With r²SCAN, we obtain for a neutral Sc_i center in monoclinic Sc6As3PS2 (space group C2/m) (36-atom supercell) a mean density of states in a window of roughly ±0.4 eV centred on E_F of 0.413 states/eV per atom.